First-principles data

[PBEsol (partly with r²SCAN force constants) + T-matrix and Boltzmann transport] zinc-blende Ge0.5Si0.5, palladium substituting for germanium, ordered approximant, zero net defect charge (remark: the same calculation in r2SCAN missed its lab check; rough, as it's largely extrapolated to long waves; rough, as its electronic state depends on the k-points; the real, disordered material conducts heat much less well; the force constants are rough): lattice thermal conductivity at room temperature for a defect concentration of 1 × 10²¹ cm⁻³ = 6.67 W/(m K)
[HSE06] wurtzite BeO (P63mc), Ru on Be's site, with the pure elements as reservoirs (remark: a hybrid suits this metal reservoir poorly; not checked against measurements): E_f(q = -1, EF = E_VBM) = 14.42 eV, E_f(q = -2, EF = E_VBM) = 22.14 eV, E_f(q = -3, EF = E_VBM) = 30.15 eV, E_f(q = -4, EF = E_VBM) = 38.85 eV
[transition-state theory on PBE0-D3(BJ)] gas-phase reaction Ta(nPr)F4 → TaHF4 + propene (remark: not checked against measurements; the saddle lies below the separated products): log10[k∞(200 °C)/s⁻¹] = -1.9, log10[k∞(300 °C)/s⁻¹] = 0.7, log10[k∞(400 °C)/s⁻¹] = 2.5
[r²SCAN+rVV10] magnesium-doped wurtzite ZnO (50% of cation sites), (0001) film, +3% biaxial strain, one Zn24Mg24O48 SQS: mean in-plane Born effective charge of Zn (plane normal to c) = 2.01 e, mean Born dynamical charge of Zn along [0001] or [001] (c axis) = 2.04 e, mean in-plane Born effective charge of Mg (plane normal to c) = 1.87 e, mean Born dynamical charge of Mg along [0001] or [001] (c axis) = 2.02 e, mean in-plane Born effective charge of O (plane normal to c) = -1.94 e, mean Born dynamical charge of O along [0001] or [001] (c axis) = -2.03 e
[ωB97M-V//ωB97X-D3(BJ)] gas-phase electron-impact dissociative ionization e + C2H3F → C2H3⁺ + F + 2e, parent molecule: fluoroethylene: 0 K thermochemical limit for the reaction = 13.81 eV
[r²SCAN+rVV10//rev-vdW-DF2] reaction TiSi(s) + SiH4(g) → TiSi2(s) + 2 H2(g) (remark: not checked against measurements): ΔE_rxn (electronic) = -0.20 eV, Gibbs free energy change at 200 °C for gaseous reactants and products each at 1 bar = -0.74 eV, Gibbs free energy change at 300 °C for gaseous reactants and products each at 1 bar = -0.84 eV, Gibbs free energy change at 400 °C for gaseous reactants and products each at 1 bar = -0.94 eV
[B3LYP-D4/C-PCM] the second intermediate in the aqueous cleavage of the Si-N bond of Si(OSiH3)(NH2)2-NHSiH3 (a cluster model of silicon oxynitride) by OH⁻, 3 further explicit waters, etchant at 1 mol/L, associative path; at this point: adduct: r(Si–N_leaving) = 2.032 Å
[rev-vdW-DF2] atomic I adsorbed on Co/Si-terminated CoSi(100) (remark: this method missed its lab check on binding energies): harmonic-oscillator adsorption free energy at 10 Pa, 200 °C = -1.72 eV, harmonic-oscillator adsorption free energy at 10 Pa, 300 °C = -1.52 eV, harmonic-oscillator adsorption free energy at 10 Pa, 400 °C = -1.32 eV
[transition-state theory on rev-vdW-DF2//r²SCAN+rVV10] pristine (100) surface of TiN, reaction MoCl5 → MoCl4* + Cl* at a full inhibitor layer of butyltrihydroxysilane (bound by Si(nBu)(OH)3 → SiC4H11O3* + ½ H2; 5.6 per nm²), 1.78 nm² supercell, gas pressure 10 Pa (remark: not checked against measurements; a surface atom is drawn up, over an unknown barrier; from a constrained structure, not a true saddle; its electronic state is in doubt; the adsorbed precursor is ionized, so this holds only at about one per cell; with estimated vibrations): Arrhenius activation energy of the reaction from the adsorbed state at 400 °C = 5.61 eV, lg(k/s⁻¹) for the reaction starting from the adsorbed state, 400 °C = -31.2
[r2SCAN] Si DB with three O nearest neighbours near the interface of SiO2/4H-SiC, polar faces, 4.6 Å into the amorphous SiO2 from interface 1, the Si face, (0001), of 4H-SiC against SiO2, total charge 0, reaction: Si• + H2O → Si-OH + H (remark: one path at one site in one model; not checked against measurements): initial-state energy, EIS, with the lone neutral dangling bond and H2O in the gas phase as the energy zero = -0.25 eV, ΔEFS vs. DB⁰ + H2O(g) = -0.73 eV
[HSE06-D3(BJ)//r²SCAN+rVV10] otherwise clean Si(001)-2×1 with an in-plane strain of +1.5%, reaction H* + H* → H2(g) (recombinative desorption) at neighbouring atoms of two dimers in one row (Si-H and Si-H), 2.44 nm² simulation cell (remark: r2SCAN+rVV10 missed its lab check on barriers; a bare dimer is flat rather than buckled in some state; on this stretched face a flat dimer may be lower): activation energy Ea = 2.24 eV, activation energy of the reverse reaction starting from the adsorbed products = 0.18 eV
[r²SCAN+rVV10] Hf(NMe2)4 adsorbed on bare β-Mo2N(001), coverage 0.69 per nm², intact (remark: the surface is metastable, as it has a lower form): q_ads (Bader, net) = -0.24 e, adsorbate-induced work function change = -0.88 eV